Calculations on tetragonal CaMnCoP<sub>2</sub> (I-4m2, no. 119) with LAK yield a density of states within about 0.2 eV of the Fermi level of 0.398 states/eV per atom.
With LDA, we obtain for MoVS2Se2 (P3m1) (remark: doubtful: the average over energy may be far from the value at the Fermi level itself, and can even change the other way) a density of states within about 0.2 eV of the Fermi level of 0.438 states/eV per atom and a spin polarisation near the Fermi level of -19.67 %.
Calculations on tetragonal KLaRu<sub>2</sub>Se<sub>6</sub> (P4/mmm, no. 123) with PBE yield a density of states within about 0.2 eV of the Fermi level of 0.998 states/eV per atom, a spin polarisation near the Fermi level of -6.38 % and a largest spin moment on one atom of 0.796 μB.
Calculations on trigonal AlBP<sub>2</sub> (P3m1, no. 156) with optB88-vdW yield a density of states within about 0.2 eV of the Fermi level of 0.296 states/eV per atom.
Calculations on cubic perovskite BaMoO<sub>3</sub> (under 10 GPa pressure) with r2SCAN yield a density of states within about 0.2 eV of the Fermi level of 0.353 states/eV per atom.
With PBE, we obtain for orthorhombic Ti<sub>2</sub>CuAl (Pmmm, no. 47) (+4.5% shear deformation between [001] and [100]) a density of states within about 0.2 eV of the Fermi level of 1.021 states/eV per atom, an energy relative to the unstrained cell of 4.087 meV/atom and a shear stress of 1.879 GPa.
Calculations on Au2Bi (P63/mmc) (at 0.5 GPa) with r2SCAN yield a density of states within about 0.2 eV of the Fermi level of 0.348 states/eV per atom.
Calculations on orthorhombic Cu<sub>6</sub>AlGe (Pmm2, no. 25) with SCAN yield a density of states within about 0.2 eV of the Fermi level of 0.267 states/eV per atom.